Simulation summary

* slab model of the monoclinic ZrO2 (111) surface (P21/c, free-standing, 5 cation layers), substitutional NH on O sites, 4 per side per 49 Å² cell: r2SCAN+rVV10 (remark: not checked against measurements; sensitive to the arrangement of H; the k-mesh can miss a band edge) average ionization potential of the two surfaces 5.28 eV, χ (mean of both faces) 1.40 eV, theoretical band gap E_g (counting any surface states) 3.88 eV
* unsupported (001) nanosheet comprising 3 cationic layers of t-HfO2 (P42/nmc), indices in the a, b, c = 3.6, 3.6, 5.2 Å setting, adsorbate-free, no symmetry breaking allowed: one-shot HSE06 on r2SCAN+rVV10 orbitals and geometries (remark: not checked against measurements; keeps its phase only while its symmetry is held; the k-mesh can miss a band edge) average ionization potential of the two surfaces 8.46 eV, χ (mean of both faces) 2.90 eV, theoretical band gap E_g (counting any surface states) 5.57 eV